Simulation summary

[DFT-r2SCAN] ε-vanadyl phosphate in Cc: ion-clamped dielectric constant = 4.25, lowest optical phonon frequency at Γ = 107 cm-1, highest phonon frequency at Γ with the non-analytical term correction = 1203 cm-1, average polar-mode frequency ⟨ω⟩ = 347 cm-1
[r²SCAN+rVV10] ScAuSb2 in P-3m1: formation energy per atom = -0.44 eV/atom
[r²SCAN+rVV10] germanium dichloride in Pnma: highest Γ-point phonon frequency without LO–TO splitting = 321 cm-1, position of the strongest Raman peak between 120 and 400 cm⁻¹ = 273 cm-1, scattering efficiency S of the strongest band at Raman shifts from 120 to 400 cm⁻¹ = 584.2 10⁻⁹ per cm and steradian, total Raman dS/dΩ (non-LO modes, 120–400 cm⁻¹) = 1288.5 10⁻⁹ per cm and steradian, fraction of the full spectrum's integrated Raman intensity due to the strongest line from 120 to 400 cm⁻¹ = 32 %
[DFT-r2SCAN] rhombohedral cesium lead fluoride: ion-clamped dielectric constant = 2.79, lowest optical phonon frequency at Γ = 59 cm-1, highest phonon frequency at Γ with the non-analytical term correction = 410 cm-1, average polar-mode frequency ⟨ω⟩ = 113 cm-1